DFT results

When an F atom (bonded to Ti of the surface; one of 2 alike) of reacted XeF2 (split into Xe (with no bond to the surface) and 2 × F (on Ti)) on TiN(111) with a complete NH monolayer at the would-be N positions (coverage 1.08 per nm²) is calculated with RPBE ΔSCF on r2SCAN+rVV10 geometries (remark: its lab check passed, but had no case like this; an idealized termination; other products may be lower), the F 1s core-level binding energy (CLBE, Fermi-level reference, aligned to one measured peak) is 683.80 eV. When Sc(Me-amd)3 adsorbed on Al/Sc-terminated Al3Sc(111) precovered with 2.0 Me-amd per nm² (2.03 nm² cell, Me-amd: N,N'-dimethylacetamidinate) is calculated with optB88-vdW//rev-vdW-DF2 (remark: the same calculation in rev-vdW-DF2 missed its lab check on clean surfaces), the adsorbate binding energy (negative = attractive) is -1.10 eV. When an O atom (bonded to 1 In, 2 Ga and 1 Zn; 2.76 Å from the defect) at an O vacancy holding two H (charge +2; as one H on metal and a hydroxyl; the missing O was bonded to 2 In and 1 Ga; nearest metals Ga at 1.8 Å, In at 2.1 Å, In at 2.5 Å, Ga at 2.9 Å and Zn at 3.1 Å) in amorphous In-Ga-Zn oxide (In:Ga:Zn = 2:3:1) is calculated with LAK on r2SCAN geometries (remark: such values missed their lab check; a learned potential made the glass), the ¹⁷O QCC (C_Q) is 2.97 MHz. We ran HSE06 on Ni in an interstitial position in InAl3P4 in P-43m (an ordered alloy) (remark: a lower state may be missing; this method missed its lab check on levels) and found that its spectral width of the emission at T = 300 K (e⁻ capture, initial q = +1) is 0.25 eV.